{"compound": "Rb2CuZnF6", "space_group": "P4/mmm", "method": "HSE06 hybrid DFT", "calculated smallest valence-to-conduction band separation at the same k-point [eV]": 3.25}
{"compound": "O₂SSbY", "space_group": "P2₁/m, monoclinic", "method": "HSE06 hybrid DFT", "calculated smallest valence-to-conduction band separation at the same k-point [eV]": 3.47, "calculated energy gap including spin-orbit interaction [eV]": 2.80, "calculated E_g^dir (with SOC) [eV]": 3.44}
{"compound": "LiNpPb₂Te₄", "space_group": "P2/m, monoclinic", "method": "HSE06 hybrid DFT", "calculated smallest valence-to-conduction band separation at the same k-point [eV]": 1.38}
{"compound": "Al₂As₃Na₃", "space_group": "Cmcm, orthorhombic", "method": "r2SCAN meta-GGA", "calculated smallest valence-to-conduction band separation at the same k-point [eV]": 1.83}
{"compound": "RhS₄Sb", "space_group": "C2/m, monoclinic", "method": "HSE06 hybrid DFT", "calculated smallest valence-to-conduction band separation at the same k-point [eV]": 2.00, "calculated energy gap including spin-orbit interaction [eV]": 1.69, "calculated E_g^dir (with SOC) [eV]": 2.00}
{"compound": "InMn₂O₆Pa", "space_group": "R3, rhombohedral", "method": "HSE06 hybrid DFT", "calculated smallest valence-to-conduction band separation at the same k-point [eV]": 3.87, "calculated energy gap including spin-orbit interaction [eV]": 3.62}
{"compound": "C₆H₁₂MnN₈O₂", "space_group": "C2/c, monoclinic", "method": "HSE06 hybrid DFT", "calculated smallest valence-to-conduction band separation at the same k-point [eV]": 2.75}
{"compound": "K2SmPuTe4", "space_group": "P2/m", "method": "HSE06 hybrid DFT", "remark": "4f levels left out", "calculated smallest valence-to-conduction band separation at the same k-point [eV]": 1.88}
{"compound": "MgS₄Ti₂", "space_group": "C2, monoclinic", "method": "HSE06 hybrid DFT", "calculated smallest valence-to-conduction band separation at the same k-point [eV]": 0.54}
{"compound": "Rb2FeSe2", "space_group": "Ibam", "method": "r2SCAN+rVV10", "calculated smallest valence-to-conduction band separation at the same k-point [eV]": 1.29}
{"compound": "Mg₂Na₃O₆Tc", "space_group": "C2/m, monoclinic", "method": "HSE06 hybrid DFT", "calculated smallest valence-to-conduction band separation at the same k-point [eV]": 1.62}
{"compound": "Fe2TiO4", "space_group": "P21", "method": "HSE06 hybrid DFT", "calculated smallest valence-to-conduction band separation at the same k-point [eV]": 2.27, "experiment": "Fe2TiO4 (Fd-3m): band gap = 2.12 eV"}
{"compound": "F₄Na₂O₂W", "space_group": "Pbcn, orthorhombic", "method": "HSE06 hybrid DFT", "calculated smallest valence-to-conduction band separation at the same k-point [eV]": 5.93, "calculated energy gap including spin-orbit interaction [eV]": 5.76, "calculated E_g^dir (with SOC) [eV]": 5.84}
{"compound": "Bi2Te3", "space_group": "P-3m1", "method": "HSE06 hybrid DFT", "calculated smallest valence-to-conduction band separation at the same k-point [eV]": 1.02, "calculated energy gap including spin-orbit interaction [eV]": 0.12, "calculated E_g^dir (with SOC) [eV]": 0.13, "experiment": "Bi2Te3 (R-3m): smallest direct gap = 0.18 eV; Bi2Te3 (trigonal, R-3m): band gap = 0.13 eV"}
{"compound": "ordered PbZr₀.₅Ti₀.₅O₃", "space_group": "Cc, monoclinic", "method": "r2SCAN meta-GGA", "calculated smallest valence-to-conduction band separation at the same k-point [eV]": 3.08, "calculated energy gap including spin-orbit interaction [eV]": 2.96}
{"compound": "CdCsF₄Li", "space_group": "P2₁/m, monoclinic", "method": "HSE06 hybrid DFT", "calculated smallest valence-to-conduction band separation at the same k-point [eV]": 6.56, "calculated energy gap including spin-orbit interaction [eV]": 6.55}